Zn2Mo2Ti5C6 (0001) in R-3m; the study of adsorption in HSE06 (starting from r2SCAN's structures); E_ads(H) from HSE06 -0.23 eV
Tl2Hf3C2 (0001) in R-3m; the study of adsorption in HSE06 (starting from r2SCAN's structures); E_ads(H) from HSE06 0.32 eV
CoFeSi2 (100) in P21; the study of adsorption in HSE06 (starting from r2SCAN's structures); E_ads(H) from HSE06 -0.63 eV
Mg2SrN2 (01-11) in P-3m1; the study of adsorption in HSE06 (starting from r2SCAN's structures) (remark: at this coverage); E_ads(H) from HSE06 -0.25 eV
TiBa3S5 (101) in I4/mcm, slab: large; the study of adsorption in HSE06 (starting from r2SCAN's structures); E_ads(H) from HSE06 -0.06 eV
Hf8AuC4SeBr7 (0001) in P3m1; the study of adsorption in HSE06 (starting from r2SCAN's structures); E_ads(H) from HSE06 -1.06 eV; adsorption energy E_ads of OH calculated with the HSE06 hybrid functional -0.10 eV; ΔE_ads(H) − ΔE_ads(OH) (HSE06) -0.95 eV
W5Mg3Na2N10 (0001) in R3m; the study of adsorption in HSE06 (starting from r2SCAN's structures) (remark: on one of two sides that nearly tie); E_ads(H) from HSE06 -1.63 eV; HSE06 adsorption energy difference ΔE_H* − ΔE_Cl* -0.24 eV
Al4MgCaC4 (01-12) in P-3m1, slab: large; the study of adsorption in HSE06 (starting from r2SCAN's structures); E_ads(H) from HSE06 -0.10 eV